Calculated properties

a pair of neutral Sn and I atoms in vacuum (lowest electronic state found, relative to the separate atoms) was studied in scalar-relativistic PBE0 (remark: not checked against measurements), where its interaction energy at a separation of 0.35 Å equals 9620.7 eV, its interaction energy at a separation of 0.4 Å equals 6735.6 eV, its interaction energy at a separation of 0.45 Å equals 4883.4 eV, its interaction energy at a separation of 0.5 Å equals 3616.9 eV, its interaction energy at a separation of 0.6 Å equals 2043.9 eV and its interaction energy at a separation of 0.7 Å equals 1203.4 eV. Within scalar-relativistic ωB97M-V, a pair of neutral Na and Br atoms in vacuum (lowest electronic state found, relative to the separate atoms) (remark: not checked against measurements) is found to have an interaction energy at a separation of 1.1 Å of 43.78 eV, an interaction energy at a separation of 1.2 Å of 30.11 eV, an interaction energy at a separation of 1.3 Å of 20.75 eV, an interaction energy at a separation of 1.4 Å of 13.92 eV, an interaction energy at a separation of 1.5 Å of 8.778 eV and an interaction energy at a separation of 1.6 Å of 4.935 eV. Within scalar-relativistic Hartree-Fock, a pair of neutral B and Cl atoms in vacuum (lowest electronic state found, relative to the separate atoms) (remark: not checked against measurements) is found to have an interaction energy at a separation of 0.07 Å of 10975.7 eV, an interaction energy at a separation of 0.1 Å of 6514.4 eV, an interaction energy at a separation of 0.125 Å of 4590.3 eV, an interaction energy at a separation of 0.15 Å of 3407.7 eV, an interaction energy at a separation of 0.2 Å of 2081.9 eV and an interaction energy at a separation of 0.25 Å of 1367.4 eV. Within scalar-relativistic LDA, a pair of neutral Zr and Pd atoms in vacuum (lowest electronic state found, relative to the separate atoms) (remark: not checked against measurements) is found to have an interaction energy at a separation of 0.7 Å of 896.8 eV, an interaction energy at a separation of 0.8 Å of 530.1 eV, an interaction energy at a separation of 0.9 Å of 312.0 eV, an interaction energy at a separation of 1 Å of 186.4 eV, an interaction energy at a separation of 1.1 Å of 113.0 eV and an interaction energy at a separation of 1.2 Å of 68.74 eV. Within scalar-relativistic LDA, an isolated pair of neutral Xe and Lu atoms (lowest electronic state found, relative to the separate atoms) (remark: not checked against measurements) is found to have an interaction energy at a separation of 2.6 Å of 0.700 eV, an interaction energy at a separation of 2.8 Å of 0.245 eV, an interaction energy at a separation of 3 Å of 0.028 eV, an interaction energy at a separation of 3.25 Å of -0.087 eV, an interaction energy at a separation of 3.5 Å of -0.123 eV and an interaction energy at a separation of 3.75 Å of -0.125 eV. Within scalar-relativistic Hartree-Fock, a pair of neutral Rh and I atoms in vacuum (lowest electronic state found, relative to the separate atoms) (remark: not checked against measurements) is found to have an interaction energy at a separation of 1.4 Å of 49.86 eV, an interaction energy at a separation of 1.5 Å of 32.35 eV, an interaction energy at a separation of 1.6 Å of 20.94 eV, an interaction energy at a separation of 1.8 Å of 8.405 eV, an interaction energy at a separation of 2 Å of 2.596 eV and an interaction energy at a separation of 2.2 Å of -0.155 eV. Within scalar-relativistic ωB97M-V, a pair of neutral Tc and W atoms in vacuum (lowest electronic state found, relative to the separate atoms) (remark: not checked against measurements) is found to have an interaction energy at a separation of 0.8 Å of 626.0 eV, an interaction energy at a separation of 0.9 Å of 366.3 eV and an interaction energy at a separation of 1 Å of 215.7 eV. Within scalar-relativistic PBE0, a pair of neutral Fe and Se atoms in vacuum (lowest electronic state found, relative to the separate atoms) (remark: not checked against measurements) is found to have an interaction energy at a separation of 2 Å of -2.725 eV. Within scalar-relativistic PBE0, a pair of neutral B and O atoms in vacuum (lowest electronic state found, relative to the separate atoms) (remark: not checked against measurements) is found to have an interaction energy at a separation of 0.25 Å of 628.4 eV, an interaction energy at a separation of 0.3 Å of 421.8 eV, an interaction energy at a separation of 0.35 Å of 298.6 eV, an interaction energy at a separation of 0.4 Å of 221.1 eV, an interaction energy at a separation of 0.45 Å of 168.3 eV and an interaction energy at a separation of 0.5 Å of 126.7 eV. Within scalar-relativistic PBE0, an isolated pair of neutral P and Co atoms (lowest electronic state found, relative to the separate atoms) (remark: not checked against measurements) is found to have an interaction energy at a separation of 0.2 Å of 7733.9 eV, an interaction energy at a separation of 0.25 Å of 4899.3 eV, an interaction energy at a separation of 0.3 Å of 3197.5 eV, an interaction energy at a separation of 0.35 Å of 2169.8 eV, an interaction energy at a separation of 0.4 Å of 1512.2 eV and an interaction energy at a separation of 0.45 Å of 1082.5 eV. Within scalar-relativistic ωB97M-V, a pair of neutral K and Ir atoms in vacuum (lowest electronic state found, relative to the separate atoms) (remark: not checked against measurements; lacks spin-orbit coupling, which matters here) is found to have an interaction energy at a separation of 1 Å of 140.3 eV, an interaction energy at a separation of 1.1 Å of 87.95 eV, an interaction energy at a separation of 1.2 Å of 55.53 eV, an interaction energy at a separation of 1.3 Å of 34.84 eV, an interaction energy at a separation of 1.4 Å of 21.50 eV and an interaction energy at a separation of 1.5 Å of 12.95 eV. an isolated pair of neutral Sc and Fe atoms (lowest electronic state found, relative to the separate atoms) was studied in scalar-relativistic ωB97M-V (remark: not checked against measurements), where its interaction energy at a separation of 1.1 Å equals 30.71 eV, its interaction energy at a separation of 1.2 Å equals 16.91 eV, its interaction energy at a separation of 1.3 Å equals 8.835 eV, its interaction energy at a separation of 1.4 Å equals 4.448 eV, its interaction energy at a separation of 1.5 Å equals 2.339 eV and its interaction energy at a separation of 1.6 Å equals 0.932 eV.